Sr6Mg23In (Fm-3m)
functional: r²SCAN, at 300 K with vibrations
mean atomic volume at T = 300 K (r²SCAN, lattice vibrations included): 28.77 Å3/atom

Be3Ti4N6 (R3m)
functional: PBEsol with the coupling to phonons
Sommerfeld coefficient: 10.57 mJ/(mol K²)

VMn2Co3Ge2Si(010) surface (Amm2)
functional: r2SCAN
work function φ: 4.3 eV

YAgO2 (P63/mmc)
functional: r2SCAN
shear modulus: 31 GPa
elastic modulus (E): 84 GPa

Cu2HgTiTe4 (P-42m), temperature: 600, bands: hse06, carriers: holes, doping: 19
functional: AMSET without the carriers' screening of phonons (r²SCAN's bands fitted to HSE06's, with spin-orbit coupling)
AMSET-calculated hole mobility μh at 600 K: 42 cm2/V·s
μh (AMSET, 600 K, second-best axis): 37 cm2/V·s
relative contribution of polar optical phonons to hole scattering in the pure crystal at 600 K: 96 %
polar optical phonon scattering rate of holes in the pure crystal at 600 K: 62.0 per ps
μp from AMSET at 600 K and 10¹⁹ holes/cm³: 33 cm2/V·s
AMSET-predicted p-type electrical conductivity at a carrier density of 10¹⁹ cm⁻³ and T = 600 K: 52 S/cm

MgAl2Nb4O10 (Pnnm)
functional: r2SCAN
K0: 172 GPa

ZnO (P63mc), temperature: 300
functional: Boltzmann equation in PET-MAD, on a structure that the potential relaxed and DFT didn't
off-diagonal share of the lattice thermal conductivity at 300 K in an MLIP-based BTE calculation: 0.23 %
proportion of heat-carrying phonon scattering due to 4-phonon interactions at 300 K (Peierls-Boltzmann equation, machine-learning force field): 14.7 %
Λ50 at 300 K (phonon BTE, MLIP): 130.0 nm
aa component of the lattice thermal conductivity tensor at 300 K (phonon Boltzmann equation, ML interatomic potential): 49.59 W m⁻¹ K⁻¹
b-axis lattice thermal conductivity at 300 K (machine-learned interatomic potential, phonon BTE): 49.59 W m⁻¹ K⁻¹
lattice thermal conductivity along the c axis at 300 K (BTE, MLIP): 63.23 W m⁻¹ K⁻¹
experiment: ZnO (wurtzite, P63mc): thermal conductivity = 60 W/(m K) (in the basal plane), thermal conductivity = 69 W/(m K) (along c)

GaAlGe2Si4Te2 (P3m1)
functional: r²SCAN+rVV10
D_calc: 4.12 g/cm^3
formation energy ΔEcp relative to the most competing phases: 16 meV/atom
cohesive energy (E_coh): 4.08 eV atom⁻¹

LiAlC (F-43m), temperature: 300, carriers: electrons, doping: 19
functional: r2SCAN
AMSET electron mobility along the second-best axis at 300 K: 1004 cm2/V·s
polar optical phonon (POP) fraction of intrinsic electron scattering at 300 K: 60 %
intrinsic electron–polar-phonon scattering rate at 300 K: 3.8 per ps
electron drift mobility μ computed using AMSET at a carrier density of 10¹⁹ cm⁻³ and 300 K: 331 cm2/V·s
electrical conductivity at an electron concentration of 10¹⁹ cm⁻³ and 300 K (AMSET): 530 S/cm
AMSET-calculated best-axis power factor (PF) at 300 K, maximized over electron concentration: 27.7 μW/(cm K²)

PtTe4 (R-3m)
functional: r²SCAN+rVV10
computed energy band gap: 0.0 eV

ReRhSi3 (Pbcn)
functional: PBEsol
formation enthalpy: -0.6 eV atom⁻¹

BaY2Be2As4 (R-3m)
functional: r²SCAN+rVV10
K0: 68 GPa